RbCdInF6 (P312) / PBEsol0+SOC / theoretical energy gap: 7.17 eV
Mg2Sn3S5 (magnesium tin sulfide) (R-3m, rhombohedral) / PET-OMat-S (machine-learned potential) / lowest zone-center optical phonon frequency (negative if imaginary): 41.52 cm⁻¹
alpha-elemental chromium / DFT-LDA / K0: 301 GPa; vs experiment: bulk modulus 160.2 GPa
Mg-Sc-Y-Al compound MgScYAl (F-43m, cubic) / DFT-LDA / mean atomic volume: 21.4 A^3/atom
GaAl2N2P (P3m1, trigonal), uniaxially strained by -2.25% along [11-20] / r²SCAN / mean lateral strain ε_lat: 0.569 %
Si4C3Ge (Pmm2, orthorhombic), +2% equibiaxial strain in (001), other strain components zero / HSE (remark: doubtful) / strain energy Es: 11.95 meV/atom
La2Pt3Si (lanthanum platinum silicide) (Pmm2, orthorhombic) / GGA-PBEsol / ΔHf: -1.07 eV per atom
CuPS3 (P42/mnm), at 2 GPa / GGA-PBEsol / lowest zone-center optical phonon frequency (negative if imaginary): 40.78 cm⁻¹
TiN (P63/mmc), started as NiAs type / RPA@r2SCAN / relative energy (rocksalt phase = 0): 237.9 meV/atom
ZnAlAsS (R3m, rhombohedral), +3% equibiaxial strain in (10-10), other strain components zero / r²SCAN / strain energy Es: 20.34 meV/atom / mean biaxial stress (tension positive): 4.787 GPa
Hf-Pt-Cu-Zn compound HfPtCuZn (F-43m, cubic) / r²SCAN / mean atomic volume: 15.5 A^3/atom
Al5P2As2Bi (R3m, rhombohedral), -0.5% (0001) biaxial strain / r²SCAN / strain component in the direction normal to (0001): 0.253 %
CuSc2O (copper scandium oxide) (R3m, rhombohedral), +1.5% (0001) biaxial strain / r²SCAN / strain component in the direction normal to (0001): -1.151 %
LuZrTaO6 (lutetium zirconium tantalum oxide) (P4_2nm, tetragonal) / GGA-PBEsol / electron band mass: 1.48 m₀
Mg4O3S (I-42m, tetragonal), at 12 GPa / r²SCAN / mean atomic volume: 11.7 A^3/atom
ordered Sn0.25Si0.75 (Cmcm, orthorhombic), -1.5% (100) biaxial strain / GGA-PBEsol (remark: doubtful) / strain energy Es: 3.845 meV/atom
ordered Mg0.8Zn0.2O (I4/m, tetragonal) / r2SCAN+D3(BJ) (remark: without LO-TO splitting) / ω_max(Γ): 549 cm⁻¹
wolframite-type scandium orthoniobate (P2/c, monoclinic) / GGA-PBEsol / ΔHf: -3.20 eV per atom
AgAl4Si (silver aluminum silicide) (R-3m, rhombohedral) / SCAN / near-Fermi-level density of states (DOS, window half-width ≈ 0.2 eV): 0.274 states/eV per atom
ordered Hf0.75Ti0.25N (Pmm2, orthorhombic) / OFR2 / theoretical energy gap: 0.00 eV
Mo-Al compound Mo4Al3 (P6/mmm, hexagonal) / GGA-PBEsol / K0: 206 GPa
Mg-Sn compound MgSn2 (R-3m, rhombohedral) / MS1 / near-Fermi-level density of states (DOS, window half-width ≈ 0.2 eV): 0.314 states/eV per atom / average Fermi velocity: 8.709 10⁵ m/s
Ca2Rh3As (calcium rhodium arsenide) (R-3m, rhombohedral), +0.5% (0001) biaxial strain / PET-OMAD-S (machine-learned potential) / lowest zone-center optical phonon frequency (negative if imaginary): 97.39 cm⁻¹
ordered Sn0.5Ge0.25Si0.25 (Pmm2, orthorhombic), at 1 GPa / mBEEF / theoretical energy gap: 0.00 eV